| compound | system | theory | remark | 0 K thermochemical limit for the reaction [eV] |
|---|---|---|---|---|
| SiH2(NiPr2)⁻ formation through loss of neutral SiH3 in DEA to gaseous Si2H5(NiPr2) | parent molecule: (diisopropylamino)disilane | ωB97M-V//ωB97X-D3(BJ) | not checked against measurements | 2.01 |
| GeBr2⁺ + H + 2e⁻ channel in electron ionization of gaseous GeHBr2 | - | r2SCAN-D4//ωB97X-D3(BJ) | not checked against measurements | 10.96 |
| dissociation of an isolated TiF2 molecule into TiF and F⁻ upon capture of a free electron | - | PBE0-D3(BJ)//ωB97X-D3(BJ) | not checked against measurements | 3.04 |
| the gas-phase dissociative ionization e⁻ + CF3C≡CH → CF2CCH + F⁺ + 2 e⁻ | parent molecule: 3,3,3-trifluoropropyne | CCSD(T)//ωB97X-D3(BJ) | - | 22.37 |
| ReBr + Br⁺ + 2e⁻ channel in the electron ionization of gas-phase ReBr2 | - | B2GP-PLYP-D3(BJ)//ωB97X-D3(BJ) | not checked against measurements; a ground state's spin is unsure | 15.84 |
| gas-phase ion-pair formation e⁻ + Rh(NH2)(chd) → Rh(chd)⁺ + NH2⁻ + e⁻ | chd: 1,3-cyclohexadiene | PBE0-D3(BJ)//ωB97X-D3(BJ) | not checked against measurements | 8.73 |
| RuO3F + F⁺ + 2e⁻ channel in the electron ionization of gas-phase RuO3F2 | - | CCSD(T)//ωB97X-D3(BJ) | not checked against measurements; some of this molecule's thresholds have a large triples correction | 19.08 |
| gas-phase dissociative electron attachment e⁻ + BMeF2 → BF2 + CH3⁻ | - | PBE0-D3(BJ)//ωB97X-D3(BJ) | not checked against measurements | 4.64 |